Computed values

Q: What does HSE06 give for a vacant O site near the interface of (001)-oriented monoclinic HfO2 on amorphous SiO2 (5.9 Å into the monoclinic HfO2 from interface 1, at a site bonded to 3 Hf) (remark: one site in one model; this method missed its lab check)?
A: The A_iso(177Hf) of the atom with the highest spin population, q = -1 is 17.8 MHz.